amorphous HfO$_{2}$ surface bearing 6.7 OH groups per nm², reaction OH* + OctSH → C8H17S* + H2O (OctSH = 1-octanethiol), supercell area 2.39 nm², p$_{gas}$ = 10 Pa / transition-state theory on r²SCAN+rVV10 (remark: this method missed its lab check on sticking probabilities; a lower path may exist; one patch of a glass that a learned potential made) / log10 of the net rate per site in s⁻¹ at 150 °C, ignoring competing reactions 1.4 / log10 of the net rate per site in s⁻¹ at 250 °C, ignoring competing reactions 2.7 / log10 of the net rate per site in s⁻¹ at 350 °C, ignoring competing reactions 2.4 / log10 of the net rate per site in s⁻¹ at 450 °C, ignoring competing reactions 2.1